rhombohedral PtV2C in R3m, #160; PET-OMat-S (machine-learned potential); VRH shear modulus G: 104.3 GPa; modulus of elasticity (Hill average): 270.8 GPa; elastic constant C11: 377.7 GPa; elastic constant C12: 130.1 GPa; elastic constant C13: 149.5 GPa; elastic constant C33: 399.1 GPa